When Pb2FeNbO6 (#123) (same cell size and shape as Ba2FeNbO6) is calculated with PBEsol, the net spin moment is 0.40 Bohr magnetons per atom.
When L21 MnRh2Ge is calculated with r2SCAN, the net spin moment is 1.25 Bohr magnetons per atom. Experiment gives it a saturation moment per atom of 1.16 μB (L2_1 Heusler).
When Cu2HfVO4 (#123) is calculated with LDA, the net spin moment is 0.28 Bohr magnetons per atom.
When KAgVO3 (#63) is calculated with PBE+U, the net spin moment is 0.17 Bohr magnetons per atom.
We ran LDA on ZnMnSSe (#160) (remark: not the ground state) and found that its net spin moment is 1.15 Bohr magnetons per atom.
We ran revPBE on cubic perovskite SRO and found that its net spin moment is 0.29 Bohr magnetons per atom. Experimentally, SrRuO3 (orthorhombic) has a saturation moment per atom of 0.28 μB (low temperature).
When Cr3Fe3GaBi (Pm) (-3% uniaxial strain along [100]) is calculated with PBEsol (remark: doubtful), the net spin moment is 0.70 Bohr magnetons per atom.
We ran r2SCAN on KFeHf2O6 (Amm2) (remark: not the ground state) and found that its net spin moment is 0.50 Bohr magnetons per atom.
When Mn3O4F2 (Pnnm) is calculated with PBE+U, the net spin moment is 1.22 Bohr magnetons per atom.
When HfMoTi2O8 (#35) is calculated with SCAN, the net spin moment is 0.17 Bohr magnetons per atom.
We ran WC on PtNiO2 (#166) (remark: not the ground state) and found that its net spin moment is 0.26 Bohr magnetons per atom.
When ZnV2P4O14 (P-1) is calculated with PBE, the net spin moment is 0.19 Bohr magnetons per atom.